- hexagonal Ta3MoN4 [P-6m2, No. 187]: DFT-PBE bulk modulus 338 GPa
- hexagonal TaBeB [P-6m2, No. 187]: DFT-r2SCAN bulk modulus 255 GPa
- orthorhombic CoGe [Pnma, No. 62], ISPIN = 1: DFT-r2SCAN bulk modulus 170 GPa
- monoclinic CdS2O7 [P2_1, No. 4]: DFT-r2SCAN bulk modulus 21 GPa
- hexagonal Zr2V3Ir [P6_3/mmc, No. 194]: DFT-r2SCAN bulk modulus 185 GPa
- hexagonal ZrNi2Al3 [P6/mmm, No. 191]: DFT-r2SCAN bulk modulus 148 GPa
- rock-salt ScS [Fm-3m], no spin: DFT-PBE bulk modulus 100 GPa
- monoclinic Ra3BaGe2 [P2_1/m, No. 11]: r2SCAN+rVV10 bulk modulus 22 GPa
- tetragonal BaIr2Al2 [I4/mmm, No. 139]: DFT-r2SCAN bulk modulus 71 GPa
- hexagonal Ce2Co3Si [P6_3/mmc, No. 194]: DFT-PBE bulk modulus 136 GPa
- orthorhombic CuGaSnS4 [Imma, No. 74]: DFT-r2SCAN bulk modulus 85 GPa
- ReAl [P4/nmm], no spin: DFT-r2SCAN bulk modulus 238 GPa
- tetragonal GdMg2Cu3 [P4/mmm, No. 123]: DFT-r2SCAN bulk modulus 70 GPa
- orthorhombic ThCl2F2 [Cmcm, No. 63]: r2SCAN+rVV10 bulk modulus 38 GPa
- orthorhombic CrHfS2 [Cmcm, No. 63]: DFT-r2SCAN bulk modulus 103 GPa
- monoclinic AgBiSe2 [P2_1/m, No. 11]: r2SCAN+rVV10 bulk modulus 25 GPa